DFT (PBEsol) predicts that the (101) face of AlTa2 in I4/mcm, No. 140 (d_slab = 5.9 Å) has a theoretical band gap of 0.00 eV. When bulk AlTa2 (P42/mnm) is measured, the band gap is 0 eV (metallic, no gap). DFT (r2SCAN) gives the (101) face of In4Pd5Hf in P4/mmm, No. 123 (d_slab = 9.7 Å) a density of states within about 0.2 eV of the Fermi level of 0.495 states/eV per atom. DFT (r2SCAN) predicts that a Nb atom occupying a Ti lattice site (Nb_{Ti}) (next to 6 Al, 2 Cu and 4 Ti) in Al5CuTi6 in Cmmm, No. 65 (1/18 substitution) has a substitution energy of 0.07 eV. DFT (PBEsol) predicts that the (10-11) face of AuRh2Y4 in R-3m, No. 166 (d_slab = 12.4 Å) has a theoretical band gap of 0.00 eV.